First-principles data

* LiBeAs (R3m): HSE06 calculated band gap 1.6 eV